DFT results

intermetallic BaAu₄ (P6₃/mmc)
functional: DFT-r2SCAN
atomic volume: 30.3 Å^3/atom

GaSeBr (P3m1)
functional: r²SCAN+D4
compression modulus: 25 GPa

intermetallic MgIrAl₂ (P4/mmm)
functional: r²SCAN+rVV10
enthalpy of formation: -0.44 eV/atom

ordered Ge₀.₅Si₂.₅N₄ (Pm), He at an interstitial site
functional: DFT-r2SCAN
He binding energy (one added atom): -0.40 eV
ΔV_rel(He_i): 0.6 Å³
change in the cell's net magnetic moment due to a single helium interstitial: 0.00 μ_B

Sr₄LaThW₄N₁₂ (Cmmm)
functional: DFT-r2SCAN
compression modulus: 164 GPa

La₂Mn₃RhP₄ (lanthanum manganese rhodium phosphide) (P-4m2)
functional: DFT-r2SCAN
density: 6.08 g/cm³
energy above the convex hull of competing phases: 52 meV/atom
energy of cohesion: 4.72 eV/atom
DOS at EF: 0.48 per eV per atom

LiSiON (Pca21)
functional: r²SCAN+rVV10
enthalpy of formation: -2.08 eV/atom

Ga2S3 (P-3m1)
functional: DFT-r2SCAN
electronic dielectric permittivity εel (r2SCAN meta-GGA): 6.16
experiment: Ga2S3 (γ, F-43m): electronic permittivity 5.8 (298 K, infrared reflectivity)

K₂NaY₂(AsO₄)₃ (I4₁/acd)
functional: DD-r²SCANH with spin-orbit coupling
theoretical VBM–CBM gap: 7.43 eV

HfOSe (P2₁3), As substituting for Se
functional: r²SCAN, against HSE06's band edges
defect emission peak energy: 2.11 eV
classical energy barrier to non-radiative capture at the defect: 2.80 eV

Be4GeSi3N8 (P1)
functional: DFT-r2SCAN
enthalpy of formation: -1.24 eV/atom

CuZn₉S₉I (Pmc2₁)
functional: r²SCAN+rVV10
magnetization M: 0.00 μB per atom

Sc₃In₂B₄ (scandium indium boride) (P-3m1)
functional: DFT-r2SCAN
density: 5.24 g/cm³
energy above the convex hull of competing phases: 94 meV/atom
energy of cohesion: 5.29 eV/atom
DOS at EF: 0.54 per eV per atom

CsGaS₂-mC16
functional: the study of doping limits (r²SCAN, against HSE06's band edges)
p-type Fermi level limit above Ev: 0.05 eV

CaTh₄(AsO₄)₆ (P1)
functional: DFT-r2SCAN
compression modulus: 58 GPa

HfV4O6 (Pnma)
functional: r²SCAN+U
shear modulus: 98 GPa
modulus of elasticity in tension: 247 GPa

LiGdHg₇Zn₇Se₈S₈ (Cm), (010) slab
functional: r²SCAN+rVV10
valence band maximum below the vacuum level: 5.97 eV

CdZnSn2O6 (R3)
functional: DFT-r2SCAN
enthalpy of formation: -1.67 eV/atom

intermetallic Ca₂Pt (Pnma), (201) slab
functional: DFT-r2SCAN
surface formation energy: 0.71 J m-2

PbCd₂HfO₆ (lead cadmium hafnium oxide) (P2₁/c)
functional: DFT-r2SCAN
atomic volume: 12.9 Å^3/atom

Ba3GaN3 (P63/m), (10-11) surface
functional: r²SCAN+rVV10
surface formation energy: 0.64 J m-2

TmTaO4 (P2/c)
functional: DFT-r2SCAN
shear modulus: 78 GPa

Hf3N2Te (P63/mmc)
functional: DFT-r2SCAN
atomic volume: 15.0 Å^3/atom

ordered Cs₀.₈₇₅Rb₀.₁₂₅ (Fm-3m)
functional: DFT-r2SCAN
atomic volume: 119.7 Å^3/atom